Computed values

formula, symmetry, case, functional, calculated energy band gap [eV]
Ga3AlPt4Ge4, P-43m, +2% axial strain in the [001] direction, DFT-LDA, 0.00
AlIn3N2Sb2, Pmm2, -, r2SCAN meta-GGA, 0.00
SrSn4Se5, Immm, -1% uniaxial strain along [010], HSE06 hybrid DFT, 0.46
Ir3Ti5, P4/mmm, -, AM05, 0.00